Computed values

According to r2SCAN+SOC, Y2TiAl3 in R-3m has a magnetocrystalline anisotropy coefficient of -0.0091 MJ/m³ and a magnetocrystalline anisotropy (MCA) of -0.0071 meV per magnetic atom. According to r2SCAN+SOC, BaNi3Cu2 in P6/mmm has a magnetocrystalline anisotropy coefficient of -0.35 MJ/m³ and a magnetocrystalline anisotropy (MCA) of -0.067 meV per magnetic atom. According to r2SCAN+SOC, Fe3Ni2Pt4 in C2/m has a magnetocrystalline anisotropy coefficient of 2.43 MJ/m³, a magnetocrystalline anisotropy (MCA) of 0.37 meV per magnetic atom, a μ₀H_K of 5.0 T, a dimensionless magnetic hardness (κ) of 1.43 and an upper limit of the energy product of 296 kJ/m³. At the r2SCAN+SOC level, ZnMnInS₄ in Imma shows a magnetocrystalline anisotropy coefficient of 0.070 MJ/m³, a magnetocrystalline anisotropy (MCA) of 0.061 meV per magnetic atom, a μ₀H_K of 0.53 T, a dimensionless magnetic hardness (κ) of 0.89 and an upper limit of the energy product of 22 kJ/m³. At the r2SCAN+SOC level, millerite-type NiSe shows a magnetocrystalline anisotropy coefficient of -0.48 MJ/m³ and a magnetocrystalline anisotropy (MCA) of -0.097 meV per magnetic atom. According to r2SCAN+SOC, Co₃NiPt₄ in I4/mmm has a magnetocrystalline anisotropy coefficient of 2.41 MJ/m³, a magnetocrystalline anisotropy (MCA) of 0.40 meV per magnetic atom, a μ₀H_K of 6.4 T, a dimensionless magnetic hardness (κ) of 1.85 and an upper limit of the energy product of 176 kJ/m³. According to r2SCAN+SOC, VZnSn₄ in P4/mcc has a magnetocrystalline anisotropy coefficient of -0.36 MJ/m³ and a magnetocrystalline anisotropy (MCA) of -0.29 meV per magnetic atom. According to r2SCAN+SOC, K2VF5·H2O in C2/c has a magnetocrystalline anisotropy coefficient of 0.019 MJ/m³ and a magnetocrystalline anisotropy (MCA) of 0.018 meV per magnetic atom. At the r2SCAN+SOC level, NiRhPt in Cm shows a magnetocrystalline anisotropy coefficient of 2.88 MJ/m³, a magnetocrystalline anisotropy (MCA) of 0.36 meV per magnetic atom and a μ₀H_K of 12 T. According to r2SCAN+SOC, VFeZn₂ in I4/mmm has a magnetocrystalline anisotropy coefficient of 0.21 MJ/m³, a magnetocrystalline anisotropy (MCA) of 0.035 meV per magnetic atom, a μ₀H_K of 2.6 T, a dimensionless magnetic hardness (κ) of 2.50 and an upper limit of the energy product of 9 kJ/m³. According to r2SCAN+SOC, Mn₂As in P4/nmm has a magnetocrystalline anisotropy coefficient of -0.32 MJ/m³ and a magnetocrystalline anisotropy (MCA) of -0.047 meV per magnetic atom. According to r2SCAN+SOC, VPd4Cu in Pmmm has a magnetocrystalline anisotropy coefficient of 0.038 MJ/m³ and a magnetocrystalline anisotropy (MCA) of 0.020 meV per magnetic atom.